Simulation summary

Compound & Symmetry & Method & Result & measured \\
\hline
iron monoaluminide & P4/mmm, no. 123 & r²SCAN & density 5.44 g/cm³; energy above competing phases 45 meV/atom; cohesive energy 4.33 eV/atom; states at Fermi level 0.50 per eV per atom & FeAl (Pm-3m): density = 5.56 g/cm³ \\
YTh2H6 & Immm & r²SCAN & density 7.89 g/cm³; energy above competing phases 3 meV/atom; cohesive energy 3.98 eV/atom; states at Fermi level 0.18 per eV per atom & - \\
aluminum molybdenum oxide AlMoO3 & P21/m, no. 11 & r²SCAN+U & density 4.76 g/cm³; energy above competing phases 89 meV/atom & - \\
Ba6CoSc2Ta3O18 & P-3m1 & r²SCAN+rVV10 & density 7.47 g/cm³; energy above competing phases 22 meV/atom; cohesive energy 6.76 eV/atom & - \\
Y2AlGe2 & P4/mbm & r²SCAN & density 5.51 g/cm³; energy above competing phases 24 meV/atom; cohesive energy 4.72 eV/atom; states at Fermi level 0.38 per eV per atom & - \\
ordered Hf0.875Ti0.125O2 & P1, no. 1 & r²SCAN & density 9.78 g/cm³; energy above competing phases 38 meV/atom; cohesive energy 7.65 eV/atom & - \\
MgPd2Ag intermetallic & I4/mmm, no. 139 & r²SCAN & density 9.03 g/cm³; energy above competing phases 11 meV/atom; cohesive energy 3.63 eV/atom; states at Fermi level 0.24 per eV per atom & - \\
dicopper telluride & C2/m, no. 12 & r²SCAN & density 7.14 g/cm³; energy above competing phases 12 meV/atom; cohesive energy 3.42 eV/atom; states at Fermi level 0.23 per eV per atom & Cu2Te (phase not stated): density = 7.27 g/cm³, cohesive energy = 3.18 eV per atom (heats of formation) \\
La4NiOs7 intermetallic & R-3m, no. 166 & r²SCAN & density 14.22 g/cm³; energy above competing phases 50 meV/atom; cohesive energy 6.52 eV/atom; states at Fermi level 0.91 per eV per atom & - \\
wurtzite zinc monosulfide & - & r²SCAN+rVV10 & density 4.18 g/cm³; energy above competing phases -568 meV/atom; cohesive energy 3.34 eV/atom & density = 4.09 g/cm³ (wurtzite 2H, X-ray density); ZnS (phase not stated): cohesive energy = 615.51 kJ/mol (enthalpy of atomisation at 298.15 K) \\
Mg2HfZr3N6 & C2/m & r²SCAN & density 7.03 g/cm³; cohesive energy 6.36 eV/atom; states at Fermi level 0.225 per eV per atom & - \\
Hg2Ni3TeO8 & P4332 & r²SCAN+U & density 7.98 g/cm³; energy above competing phases 10 meV/atom & - \\